GGA-PBEsol predicts that PdGeS (Pca21) ((010)-plane biaxial strain: -0.75%) (remark: doubtful: the gap is so narrow that the bands may be inverted) has a CBM effective mass of 0.16 mₑ.
rev-vdW-DF2 predicts that As4SO7 (P-1) (cell parameters taken from P4SO7) has a CBM effective mass of 1.42 mₑ.